crystal; case; functional; remark; result
clean strained-Si (001) surface (2×1, −1.5% in-plane strain); neutral Te atom on Si's site, 2.29 nm² cell; r²SCAN+rVV10; "this method missed its lab check; includes a rearrangement of the surface; may include the trapping of the dopant's carrier"; "ΔE_seg (L9 → L1, surface layer), <0 favourable -3.55 eV; E(layer 3, under a dimer row) − E(layer 9) -1.01 eV; ΔE_seg (L9 → L4, sub-dimer-row site), <0 favourable -1.40 eV"
Si(001)-(2×1):H at −1.5% in-plane strain; neutral In atom on Si's site, 2.29 nm² cell; RPBE//r²SCAN+rVV10; r2SCAN+rVV10 missed its lab check; "segregation energy from the ninth atomic layer to the top atomic layer (negative if favourable) -0.52 eV; energy to move the atom from the ninth to the second atomic layer, negative if favourable -0.23 eV; E(layer 3, between dimer rows) − E(layer 9), negative if favorable -0.41 eV; ΔE_seg, 9th-to-3rd-layer under-row site, negative = favorable 0.07 eV; E_seg from layer 9 to layer 4 between dimer rows, negative if favourable -0.28 eV; segregation energy L9 → L4 (under a dimer row), negative if segregation is favoured 0.24 eV"
clean diamond(001)-(2×1) surface; neutral As atom on C's site, 1.01 nm² cell; RPBE//r²SCAN+rVV10; "r2SCAN+rVV10 missed its lab check; a carrier lies partly on the slab's underside; includes a rearrangement of the surface; its electronic state is in doubt; the reference's carrier lies at the surface, so it depends on that one's depth"; "ΔE_seg (L9 → L1, surface layer), <0 favourable -8.67 eV; E(layer 3, under a dimer row) − E(layer 9) -1.36 eV"